wurtzite GaN (P63mc), Li on Ga's site next to interstitial Be, net spin 1 μB at charge +1 and 0 μB at charge 0
functional: HISS
remark: it has rearranged away from the named sites; the same atoms are lower as another defect; such values missed their lab check
E<sub>em</sub> for electron capture at q = +1 (vertical, if radiative): 2.62 eV
vertical optical ionization energy, hole to the valence band, initial charge state +1: 1.44 eV

4H-carborundum, Ga on the Si site neighboring vanadium on the Si site, hk configuration on Si sites, total magnetic moment 1 μ_B for q = -1 and 2 μ_B for q = -2
functional: HSE
remark: the pair isn't bound at some charges; such energies were too low in their lab check
E<sub>em</sub> for electron capture at q = -1 (vertical, if radiative): 0.18 eV
vertical photoionization energy for electron emission from charge state -2: 0.96 eV
vertical optical emission energy, defect to valence band, charge -2 before capture: 2.18 eV
vertical optical ionization energy, hole to the valence band, initial charge state -1: 2.96 eV

Si (elemental silicon), As<sub>Si</sub>-As<sub>Si</sub> complex, N↑ − N↓ equivalent to 1 μB at q = +1 and 0 μB at q = 0
functional: HSE
remark: it has rearranged away from the named sites; the pair isn't bound at some charges; such energies were too low in their lab check
E<sub>em</sub> for electron capture at q = +1 (vertical, if radiative): 0.16 eV
vertical photoionization energy for electron emission from charge state 0: 1.06 eV
vertical optical emission energy, defect to valence band, charge 0 before capture: 0.07 eV
vertical optical ionization energy, hole to the valence band, initial charge state +1: 0.98 eV

baddeleyite (zirconium oxide), Mn<sub>Zr</sub>, N↑ − N↓ equivalent to 3 μB at q = 0 and 4 μB at q = -1
functional: HSE
remark: such energies were too low in their lab check
E<sub>em</sub> for electron capture at q = 0 (vertical, if radiative): 2.02 eV
vertical photoionization energy for electron emission from charge state -1: 4.64 eV